Simulation summary

MoNbTi(001) slab (Fmm2, #42); r²SCAN; surface energy 2.1 J/m²
Nb12CuBi3O36(001) slab (P1, #1); r²SCAN (remark: may be polar); surface energy 0.8 J/m²
Ta2Ga (I4/mcm), (112) surface; r²SCAN; surface energy 2.5 J/m²
Co3Mn4(14-50) slab (R-3, #148); r²SCAN; surface energy 2.4 J/m²
Hg3BeSe4 (P-43m), (110) surface; r²SCAN+rVV10; surface energy 0.4 J/m²
Co5MgSc12(010) slab (Immm, #71); r²SCAN; surface energy 1.2 J/m²
Sc5ZrC4 (C2/m), (11-1) surface; r²SCAN; surface energy 1.3 J/m²
MoBa3N3(10-11) slab (P6_3/m, #176); r²SCAN; surface energy 0.6 J/m²
Y17Bi6ScO36 (P1), (210) surface; r²SCAN; surface energy 1.0 J/m²
PdMg(211) slab (P4/mmm, #123); r²SCAN; surface energy 1.4 J/m²
CaKAsTe3(011) slab (P2_1/c, #14); r²SCAN+rVV10; surface energy 0.3 J/m²
NbZr3N4(310) slab (Pm-3m, #221); r²SCAN; surface energy 1.9 J/m²
Ag16Cu8PdO32P7(100) slab (P1, #1); r²SCAN (remark: perhaps lowered by a distortion); surface energy 0.5 J/m²
Ta4Mn2Zn3O16(1-10) slab (P1, #1); r²SCAN (remark: may be polar); surface energy 1.1 J/m²
MgCuO2(201) slab (Cmme, #67); r²SCAN+rVV10; surface energy 1.1 J/m²
ScB3O6(011) slab (Ibam, #72); r²SCAN; surface energy 0.7 J/m²
pyrochlore Cd2Sb2O7(111) slab; r²SCAN (remark: may be polar); surface energy 1.6 J/m²
CdZn4Te5 (P3m1), (10-10) surface; r²SCAN+rVV10; surface energy 0.4 J/m²
Ir3Y2Si5(011) slab (Ibam, #72); r²SCAN; surface energy 1.7 J/m²
NiRb2O2(211) slab (I4/mmm, #139); r²SCAN+U; surface energy 0.3 J/m²
In4Rh2Zr5(120) slab (Pbam, #55); r²SCAN; surface energy 1.6 J/m²
Fe9Nb2Er(0001) slab (R-3m, #166); r²SCAN; surface energy 2.3 J/m²
cubic double perovskite WMgSr2O6(210) slab; r²SCAN; surface energy 1.3 J/m²
1T-TaS2(0001) slab (P-3m1, #164); r²SCAN; surface energy 0.0 J/m²